DFT results

r²SCAN run on Al4Nb3Ti (Pmn21, no. 31) finished: unscreened plasma energy of free electrons = 2.12 eV, least unscreened plasma energy over polarisations = 1.69 eV, lowest plasmon = 17.85 eV, sunlight absorbed by an opaque piece = 44 %, daylight through a 10 nm film = 19 %, width of hyperbolic range = 0.00 eV
r²SCAN run on IrY2Si (P21/m, no. 11) finished: unscreened plasma energy of free electrons = 3.07 eV, least unscreened plasma energy over polarisations = 2.44 eV, lowest plasmon = 15.14 eV, plasmonic quality −ε1/ε2 at 633 nm = 0.26, sunlight absorbed by an opaque piece = 44 %, daylight through a 10 nm film = 39 %
r²SCAN run on AuCu3Ca2Ge4 (P-4m2, no. 115) finished: unscreened plasma energy of free electrons = 5.83 eV, least unscreened plasma energy over polarisations = 5.37 eV, lowest plasmon = 14.41 eV, plasmonic quality −ε1/ε2 at 633 nm = 1.2, sunlight absorbed by an opaque piece = 33 %, daylight through a 10 nm film = 48 %
r²SCAN run on ZnCa2Si3 (Imm2, no. 44) finished: unscreened plasma energy of free electrons = 4.33 eV, least unscreened plasma energy over polarisations = 3.65 eV, lowest plasmon = 14.23 eV, sunlight absorbed by an opaque piece = 52 %, daylight through a 10 nm film = 38 %, width of hyperbolic range = 0.00 eV